First-principles data

W2MoN3 in Amm2, +2% biaxial strain in the (001) plane, other dimensions held
functional: r2SCAN
mean distance to the closest neighbouring atom: 2.205 Å
shortest Mo nearest-neighbour distance: 2.235 Å
longest center-to-vertex distance in the Mo coordination polyhedron: 2.251 Å

CuAl in Pm-3m, on the lattice of CuIn
functional: PBE
mean distance to the closest neighbouring atom: 2.844 Å
⟨d⟩ from the Al site to its 8 NNs: 2.844 Å

MgO₆Sn₅ in P4mm, No. 99, +3% biaxial strain in (001), no Poisson relaxation
functional: rev-vdW-DF2
mean distance to the closest neighbouring atom: 2.214 Å
shortest O nearest-neighbour distance: 2.022 Å
longest center-to-vertex distance in the O coordination polyhedron: 2.294 Å

FeSTe in P2₁/c, No. 14, uniaxial [010] strain of +2%, laterally clamped
functional: PBE
mean distance to the closest neighbouring atom: 2.394 Å
shortest Te nearest-neighbour distance: 2.477 Å
longest center-to-vertex distance in the Te coordination polyhedron: 2.751 Å

PtS₂SnTe₂ in P2/m, No. 10, +1.5% biaxial strain in (001), no Poisson relaxation
functional: PBEsol
mean distance to the closest neighbouring atom: 2.539 Å
shortest S nearest-neighbour distance: 2.394 Å
longest center-to-vertex distance in the S coordination polyhedron: 2.672 Å

CoPb₄Y₂Zn₄ in Pmm2, No. 25, +2% biaxial strain in (010), no Poisson relaxation
functional: PBE
mean distance to the closest neighbouring atom: 2.926 Å
shortest Pb nearest-neighbour distance: 2.737 Å
longest center-to-vertex distance in the Pb coordination polyhedron: 3.606 Å

BaO₆SrTi₂ in P4/mmm, No. 123, lattice parameters set to SrBaHf₂O₆ values
functional: PBEsol
mean distance to the closest neighbouring atom: 2.221 Å
⟨d⟩ from the Ti site to its 6 NNs: 2.067 Å

monoclinic AlNbO₄, uniaxial [100] strain of +2.4%, laterally clamped
functional: PBEsol
mean distance to the closest neighbouring atom: 1.873 Å
shortest Nb nearest-neighbour distance: 1.799 Å
longest center-to-vertex distance in the Nb coordination polyhedron: 2.296 Å

ordered Ge₂.₅Si₀.₅N₄ in F4̄3m, No. 216, -3% biaxial strain in (001), no Poisson relaxation
functional: PBE
mean distance to the closest neighbouring atom: 1.856 Å
shortest Ge nearest-neighbour distance: 1.853 Å
longest center-to-vertex distance in the Ge coordination polyhedron: 2.021 Å

ordered As₂S₁.₅Se₁.₅, two-dimensional crystal, lattice parameters set to Sb₄S₃Se₃ values
functional: PBE
mean distance to the closest neighbouring atom: 2.442 Å
thickness between the outermost atoms: 5.290 Å
first-shell ⟨d⟩ at the As site: 2.540 Å

In2Te3, sheet
functional: PBEsol
mean distance to the closest neighbouring atom: 2.912 Å
thickness between the outermost atoms: 6.998 Å
cell parameter a: 4.190 Å
⟨d⟩ from the In site to its 6 NNs: 2.991 Å

CNTa₂ in P4/nmm, No. 129, +3% biaxial strain in (100), no Poisson relaxation
functional: PBE
mean distance to the closest neighbouring atom: 2.229 Å
shortest C nearest-neighbour distance: 2.208 Å
longest center-to-vertex distance in the C coordination polyhedron: 2.256 Å